| compound | space group | method | remark | mixing energy relative to Ti<sub>2</sub>SiGe<sub>3</sub> and Ti<sub>2</sub>TaGe<sub>3</sub> in the P2/c structure [meV/atom] |
|---|---|---|---|---|
| Ti<sub>4</sub>TaSiGe<sub>6</sub> | P2 | DFT-PBEsol | doubtful: the cell and its end members may not have kept one structure | -10.76 |